Computed values

## GaAlO3 in R-3c, rhombohedral
PBE+D3 results
remark: doubtful: it includes the strain energy of another functional's geometry
formation energy: -2.4 eV per atom

## SbFeO3 in R3m, rhombohedral
GGA-PBE results
formation energy: -1.2 eV per atom